{"compound": "CH₃CHCH₃(a) → CH₃CCH₃(a) + H(a) step on the C49-TiSi₂(021) slab terminated by Si (bulk cell with a < c < b)", "method": "rev-vdW-DF2", "remark": "this method missed its lab check; the saddle has no imaginary mode on a rigid slab", "ETS − EIS, with the adsorbed reactant as initial state [eV]": 1.04}
{"compound": "the reaction CH3C(CH2)NCHC* → CH2C(CH2)NCHC* + H* on Ni-terminated δ-Ni2Si(100) (axes b < a < c)", "method": "RPBE//rev-vdW-DF2", "remark": "the surface itself rearranges", "ETS − EIS, with the adsorbed reactant as initial state [eV]": 1.01}
{"compound": "elementary step Ru(CO)₂* → Ru(CO)* + CO* on Ru(0001) at an N precoverage of 3.9 nm⁻²", "system": "periodic surface cell of 1.02 square nanometres", "method": "rev-vdW-DF2", "remark": "this method missed its lab check on clean surfaces' barriers; the barrier may be too high, as the path starts above the reactants' lowest state; the search may have missed a lower arrangement of the layer", "ETS − EIS, with the adsorbed reactant as initial state [eV]": 0.58, "Ea of the reverse step, with the products adsorbed apart as the reference [eV]": 0.36, "ΔΔE_TS (covered − clean, each vs. gas phase) [eV]": 0.68}
{"compound": "Rh(211) surface reaction CpH_ads → Cp_ads + H_ads", "method": "rev-vdW-DF2", "remark": "this method missed its lab check", "ETS − EIS, with the adsorbed reactant as initial state [eV]": 0.56, "energy of the activated complex relative to the reactant in the gas phase [eV]": -2.22}
{"compound": "decomposition of surface-bound SiH₃F to SiH₂F* and H* on Ru/Si-terminated CsCl-type RuSi (110)", "method": "rev-vdW-DF2", "remark": "this method missed its lab check; it probably has a faster way to split", "ETS − EIS, with the adsorbed reactant as initial state [eV]": 0.37, "energy of the activated complex relative to the reactant in the gas phase [eV]": -1.30}
{"compound": "MoO(N(CH₃)₂)* → MoO* + N(CH₃)₂* on the Mo(321) surface", "method": "optB88-vdW//rev-vdW-DF2", "remark": "the same calculation in rev-vdW-DF2 missed its lab check", "ETS − EIS, with the adsorbed reactant as initial state [eV]": 0.63}
{"compound": "surface reaction Ta(HCl)(NH₂)Cl₂* → Ta(NH₂)Cl₂* + HCl* on the N termination of ε-phase TaN(101̄1)", "method": "rev-vdW-DF2", "remark": "this method missed its lab check; a reactant or product has no intact minimum", "ETS − EIS, with the adsorbed reactant as initial state [eV]": 0.21}
{"compound": "the reaction CH2CH* → C2H2* + H* on Al-terminated γ-TiAl(110)", "method": "RPBE//rev-vdW-DF2", "ETS − EIS, with the adsorbed reactant as initial state [eV]": 0.55}
{"compound": "surface reaction PFO_ads → PO_ads + F_ads on single-crystal Ir(111)", "method": "r²SCAN+rVV10//rev-vdW-DF2", "remark": "the same calculation in rev-vdW-DF2 missed its lab check", "ETS − EIS, with the adsorbed reactant as initial state [eV]": 1.11}
{"compound": "the reaction CH2CHC* → CH2* + CHC* on Co/Si-terminated CoSi(100) precovered with 15.4 Si per nm²", "system": "1.17 nm² cell", "method": "r²SCAN+rVV10//rev-vdW-DF2", "remark": "the same calculation in rev-vdW-DF2 missed its lab check on clean surfaces' barriers; the barrier may be too high, as the path starts above the reactants' lowest state; the slab's lower magnetic state isn't used", "ETS − EIS, with the adsorbed reactant as initial state [eV]": 2.56, "ΔΔE_TS (covered − clean, each vs. gas phase) [eV]": 0.78}
{"compound": "the reaction PF3* → PF2* + F* on Ni/Si-terminated NiSi(111)", "method": "optB88-vdW//rev-vdW-DF2", "remark": "the same calculation in rev-vdW-DF2 missed its lab check", "ETS − EIS, with the adsorbed reactant as initial state [eV]": 0.70, "energy of the activated complex relative to the reactant in the gas phase [eV]": -0.12}
{"compound": "surface decomposition of CH₃CHCH* to CH₂CHCH* + H* on the Si termination of NiSi₂(111)", "method": "RPBE//rev-vdW-DF2", "ETS − EIS, with the adsorbed reactant as initial state [eV]": 1.36}
{"compound": "HfHN* dissociation to HfN* + H* on HfN(100) (Hf/N termination)", "method": "optB88-vdW//rev-vdW-DF2", "remark": "the same calculation in rev-vdW-DF2 missed its lab check; the program warned about an electronic state", "ETS − EIS, with the adsorbed reactant as initial state [eV]": 0.79}
{"compound": "reaction Ti(N(CH3)2)2(NH3)(Cp)* → Ti(N(CH3)2)2(NH2)(Cp)* + H* on N/Ti-terminated TiN(100)", "method": "optB88-vdW//rev-vdW-DF2", "remark": "the same calculation in rev-vdW-DF2 missed its lab check; the barrier may be too low, as DFT didn't follow the whole path", "ETS − EIS, with the adsorbed reactant as initial state [eV]": 0.95}
{"compound": "the reaction Si2Cl6* → 2 SiCl3* on Si-terminated IrSi(011) (axes b < a < c)", "method": "r²SCAN+rVV10//rev-vdW-DF2", "remark": "the same calculation in rev-vdW-DF2 missed its lab check; only an estimate, as no saddle converged", "ETS − EIS, with the adsorbed reactant as initial state [eV]": 0.82, "energy of the activated complex relative to the reactant in the gas phase [eV]": 0.16}
{"compound": "SiBrI₂_ads → SiI₂_ads + Br_ads on silicon-terminated tetragonal WSi₂(112)", "method": "r²SCAN+rVV10//rev-vdW-DF2", "remark": "the same calculation in rev-vdW-DF2 missed its lab check; the saddle has no imaginary mode on a rigid slab", "ETS − EIS, with the adsorbed reactant as initial state [eV]": 0.11}
{"compound": "dissociation of Rh(CH₃NC(CH₃)NCH₂)(CO)₂* into Rh(CO)₂* and CH₃NC(CH₃)NCH₂* on Al/Rh-terminated RhAl(110)", "method": "RPBE//rev-vdW-DF2", "ETS − EIS, with the adsorbed reactant as initial state [eV]": 0.31}
{"compound": "the reaction CHCHCH* → C2H2* + CH* on Al/Ir-terminated IrAl(110)", "method": "RPBE//rev-vdW-DF2", "remark": "a much lower path may exist", "ETS − EIS, with the adsorbed reactant as initial state [eV]": 1.50}
{"compound": "surface decomposition of CH₃CCC(CH₃)O* to CH₃CCCCH₃* + O* on the Al termination of RuAl(100)", "method": "rev-vdW-DF2", "remark": "this method missed its lab check", "ETS − EIS, with the adsorbed reactant as initial state [eV]": 0.96, "energy of the activated complex relative to the reactant in the gas phase [eV]": -1.98}
{"compound": "surface decomposition of CH₃CHCH₂* to CH₃CHCH* + H* on the Al termination of Al₃Ti(110)", "method": "rev-vdW-DF2", "remark": "this method missed its lab check", "ETS − EIS, with the adsorbed reactant as initial state [eV]": 0.85, "energy of the activated complex relative to the reactant in the gas phase [eV]": 0.44}
{"compound": "reaction Rh(CH3C(O)CHC(CH2)O)* → Rh* + CH3C(O)CHC(CH2)O* on Si-terminated MnP-type RhSi(011) (axes b < a < c)", "method": "RPBE//rev-vdW-DF2", "ETS − EIS, with the adsorbed reactant as initial state [eV]": 1.06}
{"compound": "reaction OH* → H* + O* on Si-terminated tetragonal MoSi2(112) precovered with 7.3 O per nm²", "system": "periodic surface cell of 1.24 square nanometres", "method": "optB88-vdW//rev-vdW-DF2", "remark": "the same calculation in rev-vdW-DF2 missed its lab check on clean surfaces' barriers; the surface itself rearranges; the layer rearranges into a lower form than its reference; the layer has a lower arrangement that the search missed; counts from the reactant's rearranged layer; may include a further rebuilding of the surface", "ETS − EIS, with the adsorbed reactant as initial state [eV]": 0.42, "Ea of the reverse step, with the products adsorbed apart as the reference [eV]": 1.62}
{"compound": "reaction Mo((CH3)3CN)2(HN(CH3)2)(NH)* → Mo((CH3)3CN)2(NH)* + HN(CH3)2* on Mo/N-terminated β-Mo2N(001)", "method": "rev-vdW-DF2", "remark": "this method missed its lab check", "ETS − EIS, with the adsorbed reactant as initial state [eV]": 0.29}
{"compound": "reaction Al(acac)Cl2* → Al(acac)Cl* + Cl* on Al-terminated θ-CuAl2(001)", "system": "acac: acetylacetonate", "method": "RPBE//rev-vdW-DF2", "remark": "an adsorbate has partly split", "ETS − EIS, with the adsorbed reactant as initial state [eV]": 0.22}